Simulation summary

We ran PBE on RhCo2Ni [Pmm2] (-1.2% uniaxial strain along [010]) and found that its total magnetic moment per atom is 1.21 μ_B/atom.
We ran LDA on Co2Ni2Cu [R3m] and found that its total magnetic moment per atom is 0.85 μ_B/atom.
We ran PBEsol on Mn2PtNi5 [Cmmm] (+1% uniaxial strain along [100]) and found that its total magnetic moment per atom is 1.16 μ_B/atom.
When zircon-type TmVO4 (+2% uniaxial strain along [110]) is calculated with PBE, the total magnetic moment per atom is 0.33 μ_B/atom.
When MnFe2Pd3 [P4/mmm] is calculated with WC, the total magnetic moment per atom is 1.83 μ_B/atom.
We ran PBEsol on RhCo3Pt [R3m] (+0.8% biaxial strain in the (0001) plane) and found that its total magnetic moment per atom is 1.18 μ_B/atom.
We ran LAK on PtNi2 [I4/mmm] (on the lattice of FeNi2) and found that its total magnetic moment per atom is 0.62 μ_B/atom.
We ran r²SCAN on HfTiN2 [P-6m2] and found that its total magnetic moment per atom is 0.18 μ_B/atom.
We ran PBE on VO2 [Pa-3] (at 8 GPa) and found that its total magnetic moment per atom is 0.33 μ_B/atom.
We ran PBE+U on GdPd2C2 [Fddd] and found that its total magnetic moment per atom is 1.43 μ_B/atom.
When Mg2FeVO6 [P4/mmm] is calculated with PBE, the total magnetic moment per atom is 0.24 μ_B/atom.
We ran PBE on Mn2Fe2CoNi3 [P4mm] (at 20 GPa) (remark: doubtful) and found that its total magnetic moment per atom is 0.05 μ_B/atom.
When LaV3O9 [P21/m] is calculated with PBE+U, the total magnetic moment per atom is 0.00 μ_B/atom.
We ran RPBE on Mn4GeS8 [F-43m] and found that its total magnetic moment per atom is 0.30 μ_B/atom.
We ran BLYP on VNb2TaO8 [P2/m] (+2% uniaxial strain along [100], other dimensions held) (remark: doubtful) and found that its total magnetic moment per atom is 0.21 μ_B/atom.
When YMn6Sn6 [P6/mmm] is calculated with WC, the total magnetic moment per atom is 1.00 μ_B/atom.
We ran RPBE on PbCoSO [Cmcm] and found that its total magnetic moment per atom is 0.75 μ_B/atom.
When Rb3Co2O4 [Cmcm] is calculated with PBE+U, the total magnetic moment per atom is 0.33 μ_B/atom.
We ran optB88-vdW on NiCr2O4 [Fd-3m] and found that its total magnetic moment per atom is 0.57 μ_B/atom. Experiment gives NiCr2O4 (Fd-3m) a saturation moment per atom of 0.0471 μB (spinel, 4 K).
When TiMnO3F2 [P21/m] is calculated with PBE+U, the total magnetic moment per atom is 0.43 μ_B/atom.
We ran vdW-DF-C09 on Fe3Co4PtNi4 [Pmm2] and found that its total magnetic moment per atom is 1.43 μ_B/atom.
When EuHfO2Cl2 [P4mm] is calculated with PBEsol, the total magnetic moment per atom is 1.15 μ_B/atom.
We ran rSCAN on CoAl [R-3m] (spins ferromagnetic) and found that its total magnetic moment per atom is 0.50 μ_B/atom.
When a freestanding sheet of HfVS2Se2 is calculated with PBE (remark: doubtful), the total magnetic moment per atom is 0.18 μ_B/atom.